DFT results

When ordered NbW0.25Mo0.75 (space group P4/mmm, No. 123) is calculated with WC, the N(E) within ~0.2 eV of EF is 0.645 states/eV per atom.
We ran DFT (r2SCAN) on Lu2PtO2 (lutetium platinum oxide) (space group I4/mmm, No. 139) (remark: doubtful) and found that its N(E) within ~0.2 eV of EF is 0.022 states/eV per atom.
We ran hybrid DFT (HSE06) on ZrMo3N2 (zirconium molybdenum nitride) (space group Amm2, No. 38) and found that its N(E) within ~0.2 eV of EF is 0.341 states/eV per atom.
We ran rev-vdW-DF2 on aluminum monotelluride (space group F-43m, No. 216) and found that its N(E) within ~0.2 eV of EF is 1.101 states/eV per atom, its Fermi velocity averaged over the Fermi surface is 4.253 10⁵ m/s and its energy relative to the R3m phase is 462.8 meV per atom.
We ran r2SCAN+rVV10 on Hf2MnFeRu4 (space group I4/mmm) (on the lattice of Ta2MnFeRu4) and found that its N(E) within ~0.2 eV of EF is 0.522 states/eV per atom, its spin polarization around the Fermi energy is 63.54 % and its max. atomic spin moment ms is 3.637 μ_B.
When Hf2OSe (space group P63/mmc, No. 194) is calculated with DFT (r2SCAN), the N(E) within ~0.2 eV of EF is 0.235 states/eV per atom.
We ran DFT (PBEsol) on LaMnFeGe2 (lanthanum manganese iron germanide) (space group I-4m2, No. 119) and found that its N(E) within ~0.2 eV of EF is 0.520 states/eV per atom, its spin polarization around the Fermi energy is 4.74 % and its max. atomic spin moment ms is 2.478 μ_B.
We ran PBEsol+SOC on MgFeNi2C (magnesium iron nickel carbide) (space group P4/mmm, No. 123) (uniaxially strained by -1% along [100]) and found that its N(E) within ~0.2 eV of EF is 0.487 states/eV per atom, its max. atomic spin moment ms is 0.377 μ_B and its maximum absolute local orbital moment is 0.035 μ_B.
We ran DFT (PBEsol) on Ir4Co (space group R-3m) and found that its N(E) within ~0.2 eV of EF is 1.003 states/eV per atom, its spin polarization around the Fermi energy is -10.98 %, its G_Hill is 219.0 GPa, its Hill-averaged Young's modulus is 543.4 GPa, its stiffness matrix element C11 is 692.5 GPa and its stiffness matrix element C12 is 210.2 GPa.
When LaYGa2Ge2 (lanthanum yttrium gallium germanide) (space group P-3m1, No. 164) is calculated with WC, the N(E) within ~0.2 eV of EF is 0.312 states/eV per atom.
We ran PBEsol+SOC on SnGeTe (space group P4/nmm, No. 129) and found that its N(E) within ~0.2 eV of EF is 0.414 states/eV per atom.
When the Cr-Ir compound CrIr3 (space group Pm-3m, No. 221) (biaxially strained by +1.5% in the (110) plane) is calculated with DFT (PBEsol), the N(E) within ~0.2 eV of EF is 0.733 states/eV per atom, the Fermi velocity averaged over the Fermi surface is 5.506 10⁵ m/s, the spin polarization around the Fermi energy is 41.25 %, the max. atomic spin moment ms is 1.704 μ_B, the strain energy is 14.39 meV per atom and the average in-plane stress (tensile positive) is 11.04 GPa.
When Mo4AuC2As (space group P-6m2, No. 187) is calculated with optB88-vdW, the N(E) within ~0.2 eV of EF is 0.627 states/eV per atom.
We ran vdW-DF3-opt2 on the Ti-Ni compound TiNi2 (space group Cmcm, No. 63) (uniaxially strained by +2% along [010]) (remark: doubtful: the average over energy may be far from the value at the Fermi level itself, and can even change the other way) and found that its N(E) within ~0.2 eV of EF is 0.888 states/eV per atom.
When Ge2Si5C (space group Cmm2, No. 35) is calculated with TASK, the N(E) within ~0.2 eV of EF is 0.034 states/eV per atom.
We ran DFT (r2SCAN) on Cu4As (copper arsenide) (space group I4/m, No. 87) (uniaxially strained by -2.4% along [110]) and found that its N(E) within ~0.2 eV of EF is 0.282 states/eV per atom, its strain energy is 1.919 meV per atom and its uniaxial stress (tension positive) is -1.955 GPa.
When the Zr-Mo-Ag compound Zr2MoAg (space group P4/mmm, No. 123) is calculated with MS-PBEl, the N(E) within ~0.2 eV of EF is 0.832 states/eV per atom and the Fermi velocity averaged over the Fermi surface is 3.892 10⁵ m/s.
When Sc3Ti3In2 (space group Amm2) is calculated with DFT-LDA, the N(E) within ~0.2 eV of EF is 1.672 states/eV per atom and the max. atomic spin moment ms is 0.000 μ_B.
We ran DFT (PBEsol) on Mo2Ge (molybdenum germanide) (space group P4/nmm, No. 129) (same cell size and shape as Ti2Ge) and found that its N(E) within ~0.2 eV of EF is 0.803 states/eV per atom.
We ran hybrid DFT (HSE06) on Ni4InSb (space group C2/m) and found that its N(E) within ~0.2 eV of EF is 0.364 states/eV per atom.
When ordered Sn0.375Si0.125Ge0.5 (space group Amm2, No. 38) (biaxially strained by +0.5% in the (100) plane) is calculated with r2SCAN-L, the N(E) within ~0.2 eV of EF is 0.059 states/eV per atom.
We ran r2SCAN+SOC on the V-Ru-Zn compound VRu2Zn (space group P4/mmm, No. 123) (P = 16 GPa) and found that its N(E) within ~0.2 eV of EF is 0.589 states/eV per atom and its Fermi velocity averaged over the Fermi surface is 3.848 10⁵ m/s.
When ZnSi (zinc silicide) (space group R-3m, No. 166) (same cell size and shape as ZnAl) is calculated with DFT (r2SCAN), the N(E) within ~0.2 eV of EF is 0.371 states/eV per atom, the direction-averaged Drude plasma frequency is 11.54 eV, the ωp (basal plane) is 11.82 eV, the bare c-axis plasma frequency ωp,c is 10.94 eV, the direction-averaged ρλ is 5.633 10⁻¹⁶ Ω m² and the ab-plane ρ × λ is 5.419 10⁻¹⁶ Ω m².
When MgNaN (magnesium sodium nitride) (space group Ama2, No. 40) is calculated with vdW-DF3-opt1, the N(E) within ~0.2 eV of EF is 0.252 states/eV per atom.